First-principles data

* ZnF2·2H2O (space group C2/m, monoclinic): r2SCAN+rVV10 density of states effective mass for electrons 0.47 m_e, effective DOS N_c (T = 300 K) 8.2e+18 cm^-3, spacing of the two lowest CBs 4.18 eV, effective hole mass 2.7 m_e, hole density-of-states effective mass 7.7 m_e, effective density of states at the valence band edge at room temperature 5.3e+20 cm^-3
* Sr4MnRuO8 (space group Cmmm, orthorhombic): r2SCAN+U density of states effective mass for electrons 13 m_e, effective DOS N_c (T = 300 K) 1.1e+21 cm^-3, spacing of the two lowest conduction bands in the spin channel of the CBM 0.00 eV, effective hole mass 0.51 m_e, hole density-of-states effective mass 1.7 m_e, effective density of states at the valence band edge at room temperature 5.4e+19 cm^-3
* C10H8N2OS2 (space group P-1, triclinic): r2SCAN+rVV10 density of states effective mass for electrons 6.0 m_e, effective DOS N_c (T = 300 K) 3.7e+20 cm^-3, spacing of the two lowest CBs 0.15 eV, effective hole mass 26 m_e, hole density-of-states effective mass 17 m_e, effective density of states at the valence band edge at room temperature 1.7e+21 cm^-3
* Ac2CrO6 (space group C2/c, monoclinic): DFT-r2SCAN density of states effective mass for electrons 17 m_e, effective DOS N_c (T = 300 K) 1.7e+21 cm^-3, spacing of the two lowest CBs 0.00 eV, effective hole mass 3.4 m_e, hole density-of-states effective mass 11 m_e, effective density of states at the valence band edge at room temperature 8.9e+20 cm^-3
* LaAcCr2O8 (space group I-4m2): r2SCAN+U density of states effective mass for electrons 9.3 m_e, effective DOS N_c (T = 300 K) 7.1e+20 cm^-3, spacing of the two lowest conduction bands in the spin channel of the CBM 0.80 eV, energy separation to the opposite-spin conduction band minimum 0.01 eV, effective hole mass 4.4 m_e, hole density-of-states effective mass 2.6 m_e
* Ag2Mo2O5(SeO3)2 (space group C2/c, monoclinic): DFT-r2SCAN density of states effective mass for electrons 10 m_e, effective DOS N_c (T = 300 K) 7.9e+20 cm^-3, spacing of the two lowest CBs 0.00 eV, effective hole mass 6.5 m_e, hole density-of-states effective mass 12 m_e, effective density of states at the valence band edge at room temperature 1e+21 cm^-3
* ordered Ba1.5Ca0.5Sn (space group Ibam, orthorhombic): DFT-r2SCAN density of states effective mass for electrons 0.27 m_e, effective DOS N_c (T = 300 K) 3.5e+18 cm^-3, spacing of the two lowest CBs 0.31 eV, effective hole mass 0.48 m_e, hole density-of-states effective mass 0.64 m_e, effective density of states at the valence band edge at room temperature 1.3e+19 cm^-3
* Cs2RhCl6 (space group Fm-3m): r2SCAN+rVV10 density of states effective mass for electrons 2.7 m_e, effective DOS N_c (T = 300 K) 1.1e+20 cm^-3, spacing of the two lowest conduction bands in the spin channel of the CBM 2.04 eV, energy separation to the opposite-spin conduction band minimum 1.66 eV, effective hole mass 4.6 m_e, hole density-of-states effective mass 5.3 m_e
* Sr2US4 (space group Pbam, orthorhombic): r2SCAN+rVV10 density of states effective mass for electrons 3.8 m_e, effective DOS N_c (T = 300 K) 1.8e+20 cm^-3, spacing of the two lowest conduction bands in the spin channel of the CBM 0.00 eV, energy separation to the opposite-spin conduction band minimum 0.91 eV, effective hole mass 3.3 m_e, hole density-of-states effective mass 4.8 m_e
* Fe2ZrO5 (space group Cmcm): r2SCAN+U density of states effective mass for electrons 35 m_e, effective DOS N_c (T = 300 K) 5.2e+21 cm^-3, spacing of the two lowest conduction bands in the spin channel of the CBM 0.00 eV, effective hole mass 5.8 m_e, hole density-of-states effective mass 6.5 m_e, effective density of states at the valence band edge at room temperature 4.2e+20 cm^-3
* CsTlSnSe2 (space group C2/m): r2SCAN+rVV10 density of states effective mass for electrons 0.47 m_e, effective DOS N_c (T = 300 K) 8e+18 cm^-3, spacing of the two lowest CBs 1.14 eV, effective hole mass 1.3 m_e, hole density-of-states effective mass 3.0 m_e, effective density of states at the valence band edge at room temperature 1.3e+20 cm^-3
* SrGeWO6 (space group P312): DFT-r2SCAN density of states effective mass for electrons 1.1 m_e, effective DOS N_c (T = 300 K) 2.9e+19 cm^-3, spacing of the two lowest CBs 1.30 eV, effective hole mass 5.5 m_e, hole density-of-states effective mass 13 m_e, effective density of states at the valence band edge at room temperature 1.2e+21 cm^-3
* Cs2NaAlH6 (space group Fm-3m, cubic): DFT-r2SCAN density of states effective mass for electrons 0.40 m_e, effective DOS N_c (T = 300 K) 6.3e+18 cm^-3, spacing of the two lowest CBs 3.45 eV, effective hole mass 1.6 m_e, hole density-of-states effective mass 3.0 m_e, effective density of states at the valence band edge at room temperature 1.3e+20 cm^-3
* CaY2ZrO6 (space group R3, rhombohedral): DFT-r2SCAN density of states effective mass for electrons 2.2 m_e, effective DOS N_c (T = 300 K) 8.2e+19 cm^-3, spacing of the two lowest CBs 0.03 eV, effective hole mass 6.8 m_e, hole density-of-states effective mass 16 m_e, effective density of states at the valence band edge at room temperature 1.6e+21 cm^-3
* Rb2UO2F4 (space group C2/m): DFT-r2SCAN density of states effective mass for electrons 34 m_e, effective DOS N_c (T = 300 K) 5.1e+21 cm^-3, spacing of the two lowest CBs 0.31 eV, effective hole mass 22 m_e, hole density-of-states effective mass 15 m_e, effective density of states at the valence band edge at room temperature 1.5e+21 cm^-3
* BaPr2PdO5 (space group P4/mbm, tetragonal): DFT-r2SCAN density of states effective mass for electrons 9.1 m_e, effective DOS N_c (T = 300 K) 6.8e+20 cm^-3, spacing of the two lowest CBs 0.00 eV, effective hole mass 3.8 m_e, hole density-of-states effective mass 13 m_e, effective density of states at the valence band edge at room temperature 1.2e+21 cm^-3
* Cd3TeSe2 (space group Fdd2, orthorhombic): r2SCAN+rVV10 density of states effective mass for electrons 0.094 m_e, effective DOS N_c (T = 300 K) 7.2e+17 cm^-3, spacing of the two lowest CBs 1.76 eV, effective hole mass 0.73 m_e, hole density-of-states effective mass 1.3 m_e, effective density of states at the valence band edge at room temperature 3.6e+19 cm^-3
* HgRu(SO4)2 (space group P-1, triclinic): DFT-r2SCAN density of states effective mass for electrons 7.7 m_e, effective DOS N_c (T = 300 K) 5.4e+20 cm^-3, spacing of the two lowest conduction bands in the spin channel of the CBM 0.21 eV, effective hole mass 4.3 m_e, hole density-of-states effective mass 8.0 m_e, effective density of states at the valence band edge at room temperature 5.6e+20 cm^-3
* LiBaFeF6 (space group P312, trigonal): r2SCAN+U density of states effective mass for electrons 41 m_e, effective DOS N_c (T = 300 K) 6.6e+21 cm^-3, spacing of the two lowest conduction bands in the spin channel of the CBM 0.00 eV, energy separation to the opposite-spin conduction band minimum 2.88 eV, effective hole mass 9.6 m_e, hole density-of-states effective mass 11 m_e
* CaSn2Se3 (space group Immm, orthorhombic): r2SCAN+rVV10 density of states effective mass for electrons 0.45 m_e, effective DOS N_c (T = 300 K) 7.6e+18 cm^-3, spacing of the two lowest CBs 0.58 eV, effective hole mass 0.16 m_e, hole density-of-states effective mass 0.29 m_e, effective density of states at the valence band edge at room temperature 3.9e+18 cm^-3
* C22H18Cr2HgO10 (space group P-1, triclinic): r2SCAN+rVV10 density of states effective mass for electrons 9.0 m_e, effective DOS N_c (T = 300 K) 6.8e+20 cm^-3, spacing of the two lowest CBs 0.61 eV, effective hole mass 41 m_e, hole density-of-states effective mass 17 m_e, effective density of states at the valence band edge at room temperature 1.8e+21 cm^-3
* GdAtCl2 (space group C2/m, monoclinic): r2SCAN+rVV10 density of states effective mass for electrons 47 m_e, effective DOS N_c (T = 300 K) 8.1e+21 cm^-3, spacing of the two lowest conduction bands in the spin channel of the CBM 0.02 eV, effective hole mass 5.8 m_e, effective mass of holes within the layers 12 m_e, hole density-of-states effective mass 7.7 m_e
* hydroxylborite (Mg3(BO3)(OH)3): DFT-r2SCAN density of states effective mass for electrons 0.79 m_e, effective DOS N_c (T = 300 K) 1.8e+19 cm^-3, spacing of the two lowest CBs 2.69 eV, effective hole mass 32 m_e, hole density-of-states effective mass 36 m_e, effective density of states at the valence band edge at room temperature 5.5e+21 cm^-3
* CsInVCl6 (space group P312, trigonal): r2SCAN+U+rVV10 density of states effective mass for electrons 1.0 m_e, effective DOS N_c (T = 300 K) 2.6e+19 cm^-3, spacing of the two lowest conduction bands in the spin channel of the CBM 0.20 eV, hole density-of-states effective mass 19 m_e, effective density of states at the valence band edge at room temperature 2.1e+21 cm^-3, ΔE to next VB (same spin) 0.03 eV